DFT results

DFT-PBEsol run on orthorhombic Al₅Ni₆Si (Cmmm, #65) finished: frequency of the lowest Γ-point optical mode (negative values denote imaginary frequencies) = 93.02 1/cm
DFT-HSE06 run on monoclinic ordered In₀.₄Ga₀.₆P (Cm, #8) finished: lattice constant a = 13.19 Å, lattice constant b = 3.974 Å, lattice parameter c = 9.773 Å, volumetric mass density = 4.413 g/cm³, ⟨d_NN⟩ = 2.401 Å, conventional unit-cell parameter β = 119.2 deg
DFT-HSE06 run on orthorhombic ordered RbTa₀.₅Nb₀.₅O₃ (Imm2, #44) finished: mean atomic volume = 13.5 Å³/atom
DFT-PBEsol run on monoclinic Sb₃AsS₃ (P2₁/m, #11) finished: average Sb-site bond length (first coordination sphere) = 2.872 Å
rev-vdW-DF2 run on orthorhombic PbSiC₂ (Pmm2, #25), at a pressure of 0.5 GPa (remark: doubtful) finished: avg. Fermi velocity v_F = 7.077 10⁵ m/s
TM run on cubic Sc₄C₃ (I-43d, #220) finished: calculated electronic band gap = 0.41 eV
DFT (LDA) run on monoclinic Cs₂H₂Te (C2/c, #15), (010) biaxial strain, ε = -1% (remark: doubtful) finished: hole effective mass m_h* harmonically averaged over directions = 1.881 m_0
PBEsol+DMFT run on orthorhombic Rh₄CoSrP₂ (Immm, #71) finished: largest persistent d-electron local moment in the paramagnet = 0.455 μ_B, largest instantaneous d-electron local moment = 1.466 μ_B, quasiparticle mass enhancement 1/Z = 1.368